First-principles data

K2 Pd1 Sb2 (Cmcm, #63)
functional: r²SCAN+rVV10
volume: 30 Å³/atom

Br5 Na2 Pd1 (C2/c, #15)
functional: r²SCAN+rVV10
computed band gap: 0.0 eV

Na2MgRhH6 (Fm-3m)
functional: DFT-r2SCAN
density of H s states at the Fermi level: 0.039 per eV per atom of any kind

Au2 O5 P1 (P-1, #2)
functional: r²SCAN+rVV10, under hydrostatic pressure
bulk modulus under hydrostatic pressure: 19 GPa

Rb2LiAlF6 (Fm-3m)
functional: the Bethe-Salpeter equation (on r²SCAN's bands)
binding energy of the lowest singlet exciton by the Bethe-Salpeter equation: 1.583 eV
height of the first bright exciton above the lowest singlet: 296 meV
total oscillator strength of the first bright exciton: 16.90 per nm³
best-polarised oscillator strength of the first bright exciton: 16.9 per nm³
height of the lowest singlet exciton above the lowest triplet: 272.2 meV

KMnCoP2 (P4/nmm)
functional: DFT-r2SCAN
density: 3.76 g/cm³
cohesive energy: 3.71 eV/atom

F6 Mg4 O1 (P63mc, #186)
functional: DD-r²SCANH
excess of the least direct gap over the band gap by DD-r2SCANH: 0.02 eV

Co3 K1 Te3 (C2/m, #12)
functional: r²SCAN+rVV10
magnetic moment: 0.0 μB/atom